| Formula | Case | Theory | Remark | log₁₀ of the reaction probability per gas-surface collision at 300 °C, without blocking by the layer |
|---|---|---|---|---|
| reaction Rh(acac)(cod)* → Rh(acac)* + cod* on Rh(111) precovered with 5.7 CO per nm² | 1.57 nm² cell, acac: acetylacetonate, cod: 1,5-cyclooctadiene | harmonic transition-state theory on RPBE//rev-vdW-DF2 | only an estimate, as no saddle converged; may be too fast, as any rise to the separated fragments isn't counted | -39.7 |
| SiCl₄* → SiCl₃* + Cl* on Br-precovered, Si-terminated tetragonal MoSi₂(112) (6.5 Br/nm²) | periodic surface cell of 1.24 square nanometres | harmonic transition-state theory on rev-vdW-DF2 | this method missed its lab check on clean surfaces' barriers; the layer has a lower arrangement that the search missed; the surface itself rearranges; the layer rearranges into a higher form than its reference, and a lower one may exist; may be too fast, as any rise to the separated fragments isn't counted | -17.2 |
| *CH₃CH₂OH → *CH₃CH₂O + *H on CH₂CHCH₂*-precovered Ir(111), 2.9 CH₂CHCH₂* nm⁻² | periodic surface cell of 1.03 square nanometres | harmonic transition-state theory on rev-vdW-DF2 | this method missed its lab check on clean surfaces' barriers; any barrier to entering the layer is left out | -3.7 |
| dissociation of adsorbed N₂H₄ into 2 adsorbed NH₂ on Mo(110) with 1.7 preadsorbed C₆H₆ per nm² | periodic surface cell of 1.75 square nanometres | harmonic transition-state theory on rev-vdW-DF2 | this method missed its lab check on clean surfaces' barriers; any barrier to entering the layer is left out | 0.0 |
| CH₃CH₂OH(ads) → CH₃CH₂O(ads) + H(ads) on Me-amd-precovered (3.1 nm⁻²) Ru(0001) | 1.59 nm² cell, Me-amd: N,N'-dimethylacetamidinate | harmonic transition-state theory on RPBE//rev-vdW-DF2 | any barrier to entering the layer is left out | -20.0 |
| surface reaction RuCl₄* → RuCl₃* + Cl* on the (110) face of CsCl-type RuSi with mixed Ru–Si termination and 7.2 preadsorbed CH₃ per nm² | periodic surface cell of 0.97 square nanometres | harmonic transition-state theory on RPBE//rev-vdW-DF2 | the saddle has no imaginary mode on a rigid slab; the surface itself rearranges; the layer rearranges into a higher form than its reference, and a lower one may exist; may be too fast, as any rise to the separated fragments isn't counted | -26.3 |
| reaction Al(CH3)2Cl* → Al(CH3)Cl* + CH3* on Al-terminated γ-TiAl(110) precovered with 8.8 CH3 per nm² | periodic surface cell of 1.37 square nanometres | harmonic transition-state theory on rev-vdW-DF2 | this method missed its lab check on clean surfaces' barriers; the layer has a lower arrangement that the search missed; the barrier may be too high, as the path starts above the reactants' lowest state; the saddle has no imaginary mode on a rigid slab; the surface itself rearranges; counts from the reactant's rearranged layer; the top may be too high, as its layer is in a higher form than the reactant's; the search may have missed a lower arrangement of the layer; may include a further rebuilding of the surface; the layer is metastable; any barrier to entering the layer is left out; DFT didn't follow the whole path; may be too fast, as any rise to the separated fragments isn't counted | -8.6 |
| reaction NiCp2* → Ni(Cp)* + (Cp)* on Ni/Si-terminated NiSi(111) precovered with 1.3 (Cp) per nm² | periodic surface cell of 1.54 square nanometres | harmonic transition-state theory on optB88-vdW//rev-vdW-DF2 | the same calculation in rev-vdW-DF2 missed its lab check on clean surfaces' barriers; any barrier to entering the layer is left out; the saddle is mainly another motion than the bond's breaking; may be too fast, as any rise to the separated fragments isn't counted | 0.0 |